First-principles data

1. amorphous indium-gallium oxide (1:5 In:Ga), O atom (bonded to 1 In and 2 Ga; 2.65 Å from the defect) at interstitial H (charge +1; as a hydroxyl; nearest metals Ga at 2.3 Å, Ga at 2.5 Å, Ga at 2.6 Å, Ga at 3.0 Å and Ga at 3.2 Å): r²SCAN (remark: not checked against measurements; a learned potential made the glass; without the cell's charged background, about 0.2 eV higher per unit of positive charge; with the core hole its sign may differ) initial-state O 1s binding-energy shift (relative to its element's mean in the defect-free film) -0.06 eV, initial-state O 1s binding-energy shift (relative to the same atom without the defect) 0.26 eV
2. Si4O5N2 on Si(001), Si atom (bonded to 1 H at 1.47 Å, 1 N at 1.71 Å and 2 Si at 2.33 to 2.35 Å; bonded to the added H; 1.2 Å into the Si from the interface) at interstitial H (charge 0; spin moment 1 μB; at the interface) in a stack: PBEsol ΔSCF on HSE06 geometries (remark: atoms' shifts narrowly missed their lab check; one small model of the interface; atoms move off their sites; the frozen core made Si's shifts 12% too large in test molecules) initial-state part of the Si 2p shift (relative to the mean line inside the Si without the defect) -0.13 eV, final-state (screening) part of the Si 2p shift (relative to the mean line inside the Si without the defect) 0.51 eV
3. amorphous In-Ga oxide (In:Ga = 2:1), Ga atom (neighbours O at 1.83, 1.88, 1.89 and 1.89 Å; nearest metal Ga at 3.10 Å; 1.94 Å from the defect) at an O vacancy (charge +2; the missing O was bonded to 2 In and 1 Ga; nearest metals Ga at 1.9 Å, In at 2.5 Å, In at 2.8 Å, In at 3.2 Å and In at 3.6 Å): r²SCAN ΔSCF (remark: not checked against measurements; a learned potential made the glass; includes a lasting rearrangement of the glass; without the cell's charged background, about 0.2 eV higher per unit of positive charge) core-level Ga 2p binding-energy shift (relative to its element's mean in the defect-free film) 0.16 eV
4. inward hopping of C at the Mo (100) facet, 1.3 C/nm², most stable site at depth ≤ 2.15 Å → most stable site at 2.15–4.3 Å depth: BEEF-vdW on rescaled rev-vdW-DF2 geometries (remark: the same calculation in rev-vdW-DF2 missed its lab check) overall barrier (without zero-point energy) 1.98 eV
5. S-doped AlAs (F-43m, 3.4×10²⁰ cm⁻³, 1.56% of As sites substituted), regularly spaced neutral dopants, constrained to the pristine r2SCAN cell, no SO coupling: r²SCAN (remark: the same calculation in HSE06 missed its lab check) optical effective mass (undoped host with as many electrons in rigid bands) 0.376 m_e, unscreened plasma energy (undoped host with as many electrons in rigid bands) 1.12 eV
6. aluminum nitride (AlN), V_N-Zr_Al pair, charge -1, spin 1/2, about Cs symmetry, nucleus: N with 4 Al at 1.87 to 1.95 Å, 3.52 Å from the atom with the most spin, mean of 2 alike: DD-PBE0 on HSE06 geometries isotropic ¹⁴N hyperfine coupling a 24.1 MHz, axial ¹⁴N hyperfine coupling b (A∥ = a + 2b) 2.46 MHz, net spin on the atom (in its Voronoi cell) 0.060 electrons
7. polar Pca2_1 Hf0.5Zr0.5O2(001) slab between the O faces of two RuO2(100) electrodes shorted together, 8 cation planes thick, ordered alloy, rutile RuO2 strained to fit the film, abrupt single-domain model, polarization counted from cubic fluorite, with 1 O removed for each outermost cation at its top interface, polarized toward the top interface: spin-polarized r²SCAN+rVV10 on geometries relaxed without spin (remark: the same calculation in HSE06 missed its lab check; an electrode reconstructed) electron barrier (interface that the polarization points away from) 3.56 eV, electron barrier (interface that the polarization points toward) 2.28 eV, hole barrier (interface that the polarization points away from) 1.06 eV, hole barrier (interface that the polarization points toward) 2.34 eV
8. bare NiSi(010), in the setting Pnma, whose b is the shortest axis, C atom (bonded to 3 H and C) of intact adsorbed BuSH, coverage 0.89 per nm²: r²SCAN+rVV10 (remark: the thin slab distorts; the surface is metastable, as it has a lower form; at best metastable, as a reacted form is lower) shortest bond length C-H 1.09 Å, longest bond length C-H 1.10 Å, bond length C-C 1.52 Å, height above the adsorbate-free surface's top heavy atom 3.5 Å
9. alpha-alumina [R-3c, No. 167], point defect Cu_Al, total spin moment of 1 μB in the +1 charge state and 2 μB in the 0 charge state: r²SCAN (remark: such values missed their lab check) effective phonon energy (charge +1, along the +1/0 configuration coordinate) 57 meV, relaxation energy (charge 0, from the geometry of charge +1) 0.78 eV, Huang Rhys factor (charge 0, from the geometry of charge +1) 9.5, effective phonon energy (charge 0, along the +1/0 configuration coordinate) 65 meV, emission width at 0 K (electron capture at charge +1) 0.63 eV
10. diffusion of the pair of substitutional Mn and a vacancy on Al sites in bulk θ-CuAl2: RPBE (remark: not checked against measurements) migration barrier 0.76 eV
11. ordered Hf0.5Zr0.5O2 [Pc, No. 7], Ta_Hf-Al_Zr pair, ordered alloy, lowest-energy configuration for each charge state: HSE (remark: the supercell may bias an open shell's anisotropy; its two charges lie on unlike sites or axes; not checked against measurements) transition level above the valence band top at a hydrostatic volume change of -1.5% (0/-1) 4.964 eV, transition level above the valence band top at a hydrostatic volume change of +1.5% (0/-1) 4.924 eV, transition level above the valence band top at -2% biaxial strain in the (001) plane (0/-1) 4.924 eV, transition level above the valence band top at -1% strain under uniaxial stress along [100] (0/-1) 4.876 eV, transition level above the valence band top at +1% strain under uniaxial stress along [100] (0/-1) 5.006 eV
12. w-Al0.67Sc0.33N:(Hf,C) with Hf substituting 8.33% of cations and C substituting 8.33% of anions, cell relaxed to zero stress, single Al28Sc16Hf4C4N44 SQS, lowest-energy polarization inversion path found with no imposed uniformity, 48 f.u.: DFT-LDA (remark: not checked against measurements) switching barrier 30.8 meV per formula unit
13. rhombohedral perovskite lanthanum aluminate, point defect Ta_La: HSE highest stable charge 2 e, lowest stable charge -1 e
14. the reaction SiBr2(CH3)2* → SiBr2CH3* + CH3* on W(110): RPBE//rev-vdW-DF2 (remark: the path may rise further; only an estimate, as no saddle converged; further bonds break past the saddle) energy of the transition state relative to the gas-phase reactant 0.93 eV
15. β-gallium oxide, Ti_Ga-Si_Ga pair, charge +1, spin 1/2, on the Ga site with 4 O at a mean 1.84 Å and the Ga site with 6 O at a mean 2.00 Å, about Cs symmetry, nucleus: Ti with 6 O at 1.96 to 2.14 Å, part of the defect and with the most spin: r²SCAN on HSE06 geometries (remark: not checked against measurements) quadrupole coupling eQVzz/h of ⁴⁷Ti 40.2 MHz
16. beta-silicon nitride, V_N-C_N pair, at N sites with 3 Si neighbors (average 1.74 Å) and 3 Si neighbors (average 1.74 Å), spin moment 1 μB in the -1 charge state and 0 μB in the -2 charge state, with the -1 charge state in a metastable structure: HSE (remark: the pair isn't bound at some charges) mass-weighted displacement ΔQ between the charge states (-1/-2) 1.69 amu^½ Å, largest displacement of an atom between the charge states (-1/-2) 0.22 Å
17. C on N's site with added H near the interface of Si3N4 on the polar faces of GaN, 6.0 Å into the GaN from interface 2, the N face, (000-1), of GaN against Si3N4: HSE (remark: one site in one model; not checked against measurements) binding energy (positive if bound) relative to a free H atom (Fermi level at the VBM of GaN) 4.13 eV, binding energy (positive if bound) relative to a free H atom (Fermi level at mid-gap of GaN) 2.52 eV, binding energy (positive if bound) relative to a free H atom (Fermi level at the CBM of GaN) 0.92 eV
18. hydroxylated (111) surface of bixbyite-type Y2O3 with a bridging OH coverage of 3.1 nm⁻², O atom (in C2F3O2; bonded to C, and to Y of the surface) of the adsorbed product of the step OH* + CF3COOH → O2CCF3* + H2O, surface concentration Γ = 0.52 nm⁻²: r²SCAN on r²SCAN+rVV10 geometries (remark: the product may have lower forms) Bader charge of O (ground state) -1.25 e
19. monoclinic hafnium oxide [P21/c, No. 14], V_O-Sr_Hf pair, O site type: 3 × Hf at mean 2.08 Å, spin polarization 1 μB at q = -1 and 0 μB at q = -2: r²SCAN (remark: the host also self-traps holes; such energies were too low in their lab check) vertical emission energy if radiative (hole capture at charge -2) 3.26 eV
20. sublimation 1/2 Ga2(C6H15OSi)4H2(s) → GaC12H31O2Si2(g) (C6H15OSi has SMILES CC(C)(C)[Si](C)(C)[O-]), molecular crystal, space group Pbcn, 4 formula units per primitive cell, hypothetical packing copied from the Al analogue: rev-vdW-DF2 (remark: this method missed its lab check on differences between like compounds; this functional's sublimation energies depend on the pseudopotentials) static sublimation energy (no vibrations) 177.5 kJ/mol, sublimation enthalpy at 298 K (estimated as the static energy minus 2RT) 172.6 kJ/mol
21. HCOOH* → CHOH* + O* on Ru(0001) precovered with 2.9 CH2CHCH2/nm², lateral cell area: 1.02 nm²: harmonic transition-state theory on rev-vdW-DF2 (remark: this method missed its lab check on clean surfaces' barriers; any barrier to entering the layer is left out) log10 of the reaction probability per collision from the gas (300 °C, if the layer doesn't block it) -3.1
22. hydroxylated α-cristobalite SiO2(101) (single silanols, 4.9 OH/nm²), band of the rock of CH3 bonded to Si (the highest in wavenumber of 3 such; 3 modes per cell) at the reacting site before the step O-SiMe3* + AlMe2(OiPr) → O-AlMe(OiPr)* + SiMe4 (earlier: SiMe3(NMe2) binds at O-H and loses NMe2 as HNMe2), A_cell = 1.6 nm²: rev-vdW-DF2 (remark: not checked against measurements) infrared intensity (per cell, field normal to the surface) 27 km/mol
23. gas-phase formation of SiHCl2CH3 and In(CH3)2Cl from SiHCl3 and In(CH3)3 via ligand exchange: ωB97M-V//ωB97X-D3(BJ) (remark: not checked against measurements) activation enthalpy at 298 K (from separated reactants, singlet path) 73.4 kJ/mol
24. clean Al(111) surface, band of the antisymmetric C-H stretch of CH3 bonded to Al (2 modes per cell) at the reacting site after the step SiMe3* → SiMe2* + Me* (earlier: SiMe3(NMe2) dissociates at its bond to NMe2), A_cell = 1.1 nm²: r²SCAN+rVV10 (remark: such values missed their lab check in r2SCAN+rVV10; the product may have lower forms) harmonic wavenumber (intensity-weighted mean) 3062 cm-1, anharmonic wavenumber (Morse estimate) 2931 cm-1, harmonic wavenumber with D in place of H 2263 cm-1